HSE06 ΔSCF on r2SCAN+rVV10 geometries predicts that a surface Hf atom (bonded to 6 O, and to O of the adsorbate; 1.2 Å below the adsorbate-free surface's top heavy atom) beside intact adsorbed CoCp(CO)2 on HfO₂(001) (monoclinic, clean surface) (coverage 0.95 per nm²) (remark: its lab check passed, but had no case like this; the surface is metastable, as it has a lower form; a bond of the surface opens; less sure, as electrons probably drifted into a level that the hole pulls down; less sure for a transition metal in a compound) has a Hf 4f7/2 binding energy shift relative to the substrate peak of -0.10 eV.